Q: What does LAK on r²SCAN geometries give for a Ga atom (neighbours O at 1.82, 1.85 and 1.85 Å; H at 1.66 Å; nearest metal Zn at 3.02 Å; 1.66 Å from the defect) at an O vacancy holding two H (charge +2; as one H on metal and a hydroxyl; the missing O was bonded to 1 In, 1 Ga and 1 Zn; nearest metals In at 2.0 Å, Ga at 2.0 Å, Zn at 2.5 Å, Zn at 2.9 Å and Ga at 2.9 Å) in melt-quenched amorphous InGaZnO$_{4}$ (quench rate 3 K/ps) (remark: such values missed their lab check; a learned potential made the glass; the sign means little, as η is near 1)?
A: The C_Q(⁷¹Ga) is 7.6 MHz and the η$_{Q}$ is 0.97.

Task: estimate the PBE0-D3(BJ)/SMD//B3LYP-D4 result for the oxidation of the Si-Si bond in the SiGe cluster model SiH$_{2}$(OH)-Si(SiH$_{3}$)(GeH$_{3}$)$_{2}$ by aqueous H$_{2}$O$_{2}$ (microsolvated by 3 additional H2O, c(etchant) = 1 mol/L, oxidation in multiple steps) (remark: this method missed its lab check; in ωB97M-V/SMD it lies below a neighboring minimum, so is no barrier from that side).
Answer: ΔG‡(TS1) relative to separated reactants (Si–O formation + 2 H transfers, 25 °C) 72.4 kJ mol⁻¹ and ΔG‡ of TS2 (2 H transfers) measured from the separated reactants at 25 °C 70.1 kJ mol⁻¹

Task: estimate the DFT (r2SCAN) result for GeNb$_{3}$S$_{6}$ (P6$_{3}$/mcm, #193) (r2SCAN-relaxed structure).
Answer: ρ₀λ product along a (constant mean free path approximation) 24.3 ×10⁻¹⁶ Ω m², ρ₀λ product along c (constant mean free path approximation) 300 ×10⁻¹⁶ Ω m² and product of bulk resistivity and electron mean free path ρ$_{0λ}$ (constant λ, conductivity averaged over directions) 35.0 ×10⁻¹⁶ Ω m²

Task: estimate the rev-vdW-DF2 result for CO* on N-precovered Ru(0001), 5.9 N nm⁻² (periodic surface cell of 1.02 square nanometres).
Answer: closest C(ads)–Ru(surf) contact 1.91 Å and C-O bond length of the adsorbed species 1.15 Å

Task: estimate the B3LYP-D4/C-PCM result for the first transition state in the aqueous cleavage of the Si-O bond of Si(NHSiH3)2(OH)-OSiH3 (a cluster model of silicon oxynitride) by H3PO4 (3 further explicit waters, etchant at 1 mol/L, associative path; at this point: Si-O forms).
Answer: Si–O(leaving group) distance 1.676 Å, magnitude of the unstable-mode frequency 78 cm^-1, length of the forming Si–O bond 2.227 Å and attack angle relative to the bond to the leaving group 173 °

Q: What does rev-vdW-DF2 give for the reaction Rh(CH2CCH2)(CO)2* → Rh(CO)2* + CH2CCH2* on Si-terminated MnP-type RhSi(011) (axes b < a < c)?
A: The Rh–C distance in the transition state, breaking bond is 4.07 Å, the ν$_{imag}$ of the transition state (magnitude, slab frozen) is 144 cm^-1, the net charge on the adsorbate at the saddle point (Bader partitioning) is -1.96 e and the ZPE(TS) − ZPE(reactant state) is -0.06 eV.

Q: What does ωB97M-V//ωB97X-D3(BJ) give for the gas-phase dissociative ionization e⁻ + InMe2(CF3) → InMe(CF3) + CH3⁺ + 2 e⁻ (remark: not checked against measurements)?
A: The reaction threshold energy from thermochemistry at 0 K is 12.49 eV.

Q: What does r²SCAN + T-matrix and Boltzmann transport give for interstitial Ni in diamond-cubic Ge (Fd-3m) (neutral) (remark: this method missed its lab check; rough, as an atom is too loosely held to be harmonic)?
A: The lattice heat conductivity for 1 × 10¹⁷ defects per cubic centimetre at 300 K is 60.3 W/m·K, the κ$_{ph}$ (T = 300 K, n$_{def}$ = 1 × 10¹⁸ cm⁻³) is 59.9 W/m·K, the κ$_{L}$ at 300 K with 1 × 10¹⁹ defects/cm³ is 56.1 W/m·K, the κ$_{latt}$(300 K) at a defect concentration of 1×10²⁰ cm⁻³ is 41.2 W/m·K and the lattice thermal conductivity κ$_{L}$ (300 K, 1e21 defects/cm³) is 21.4 W/m·K.

Q: What does HSE06 on r²SCAN geometries give for a Ga atom (bonded to 4 O; 2.82 Å from the defect) at interstitial H (charge -1; as a hydroxyl; nearest metals In at 2.6 Å, In at 2.7 Å, Zn at 2.8 Å, Ga at 2.8 Å and Zn at 3.2 Å) in amorphous In-Ga-Zn-O (In:Ga:Zn = 2:1:1) (remark: such values missed their lab check; a learned potential made the glass; it may ionize in a larger cell; metals trap two of the electrons, and in HSE06 such forms are almost never as stable as charge +1)?
A: The C_Q(⁷¹Ga) is -27.3 MHz.

Q: What does transition-state theory on optB88-vdW//r²SCAN+rVV10 give for the reaction O-H* + Ta(NMe2)5 → O-Ta(NMe2)4* + HNMe2 (Ta(NMe2)5 = pentakis(dimethylamido)tantalum) at a full inhibitor layer of (dimethylamino)trimethylsilane (bound by SiMe3(NMe2) + H* → SiC3H9* + C2H7N; 0.7 per nm²) on methyl-terminated amorphous SiO$_{2}$ with residual OH (2.8 Si-CH$_{3}$ and 1.4 OH per nm²), a model of SiOCH (1.45 nm² periodic slab, gas held at 10 Pa) (remark: not checked against measurements; one patch of a glass that a learned potential made; the slab may have a lower form; with estimated vibrations)?
A: The log₁₀ of the net reaction rate per surface site (s⁻¹) at 150 °C, side reactions ignored is 0.3, the log₁₀ of the net reaction rate per surface site (s⁻¹) at 250 °C, side reactions ignored is -0.2 and the log₁₀ of the net reaction rate per surface site (s⁻¹) at 350 °C, side reactions ignored is -0.4.

Task: estimate the B2GP-PLYP-D3(BJ)//ωB97X-D3(BJ) result for the gas-phase reaction e + Si(NH$_{2}$)$_{3}$ → NH$_{2}$⁺ + Si(NH$_{2}$)$_{2}$ + 2e (remark: not checked against measurements).
Answer: reaction threshold energy from thermochemistry at 0 K 13.48 eV

Task: estimate the PBEsol ΔSCF on r²SCAN+rVV10 geometries result for a Si atom (bonded to C and 3 Cl) of gaseous trichloro(propyl)silane (Si(nPr)Cl3) (isolated, in vacuum).
Answer: Si 2p3/2 BE (vs. E$_{vac}$, one-point calibration to experiment) 108.76 eV and silicon 2p3/2 core-electron binding energy shift (ΔCEBE) from Si bonded to 4 H in gaseous SiH$_{4}$ 1.66 eV

Task: estimate the DFT (r2SCAN) result for H at the Σ3 (112)[1-10] symmetric tilt grain boundary (coherent twin) in bcc Mo (solute in interstitial positions, 2.74 per nm² of boundary area).
Answer: smallest distance between an hydrogen atom and any molybdenum atom 1.96 Å, Bader charge on the hydrogen solute -0.49 e and dilation normal to the GB plane relative to the clean GB 0.04 Å

Q: What does RPBE//rev-vdW-DF2 give for an adlayer of HCOO on Ir(211) (1.09 nm² cell) (remark: lies above a mixture of thinner and denser layers in rev-vdW-DF2)?
A: The integral formation energy per adsorbate at 6.4 nm⁻² coverage, vs. H$_{2}$O(g), CH$_{4}$(g) and H$_{2}$(g) is 2.06 eV.

Q: What does DFT (r2SCAN) give for an In atom (neighbours O at 2.05, 2.22, 2.33, 2.44 and 2.63 Å; H at 1.70 Å; nearest metal Zn at 3.05 Å; 1.7 Å from the defect) at interstitial H (charge -1; as H on metal; nearest metals In at 1.7 Å, Ga at 1.9 Å, Zn at 2.9 Å, Ga at 3.0 Å and Ga at 3.2 Å) in amorphous In-Ga-Zn-O (In:Ga:Zn = 3:1:2) (remark: such values missed their lab check, which had only other elements; a learned potential made the glass; usually not the lowest form at this charge)?
A: The ¹¹⁵In NQCC (C_Q) is -575 MHz and the η$_{Q}$ is 0.28.

Q: What does B2GP-PLYP-D3(BJ)//ωB97X-D3(BJ) give for the O-loss channel forming ReOBr⁻ in DEA to gaseous ReO$_{2}$Br (remark: not checked against measurements)?
A: The reaction threshold energy from thermochemistry at 0 K is 4.91 eV.